DFT results

cubic Cs2SnBr6 in #225, at the lattice parameters of Cs2SnI6 by DFT-PBEsol (remark: without LO-TO splitting) => highest Γ-point phonon frequency 200 cm^-1
cubic Ag2S in #225 by rSCAN (remark: without LO-TO splitting) => highest Γ-point phonon frequency 76 cm^-1
In3AlO6 in R3, -2.4% biaxial strain in the (0001) plane by MACE-MPA-0 (machine-learned potential) (remark: without LO-TO splitting) => highest Γ-point phonon frequency 640 cm^-1
MgZnAsI in P3m1 by PBE+D3(BJ) (remark: without LO-TO splitting) => highest Γ-point phonon frequency 351 cm^-1
Ge2ZrSnO6 in Fm-3m by MACE-MPA-0 (machine-learned potential) (remark: without LO-TO splitting) => highest Γ-point phonon frequency 861 cm^-1
ScZnAlO4 in R3m, -1% biaxial strain in the (0001) plane by PET-OMAD-S (machine-learned potential) (remark: without LO-TO splitting) => highest Γ-point phonon frequency 683 cm^-1
orthorhombic Al2TaNbO8 in #71 by MACE-MPA-0 (machine-learned potential) (remark: without LO-TO splitting) => highest Γ-point phonon frequency 793 cm^-1
tetragonal YPt2InBi in #129 by PET-MAD-S 1.6 (machine-learned potential) (remark: doubtful: it relaxed to a cell whose proportions differ from the given one's by over 8%; without LO-TO splitting) => highest Γ-point phonon frequency 207 cm^-1
cubic PbSnHfTiO6 in #216 by MACE-MPA-0 (machine-learned potential) (remark: without LO-TO splitting) => highest Γ-point phonon frequency 791 cm^-1
TaHfC2 in P-3m1 by PET-OMAD-S (machine-learned potential) (remark: without LO-TO splitting) => highest Γ-point phonon frequency 646 cm^-1
trigonal PbZnTe2 in #156 by SevenNet-l3i5 (machine-learned potential) (remark: without LO-TO splitting) => highest Γ-point phonon frequency 169 cm^-1
tetrataenite (FeNi) by MACE-MPA-0 (machine-learned potential) (remark: without LO-TO splitting) => highest Γ-point phonon frequency 251 cm^-1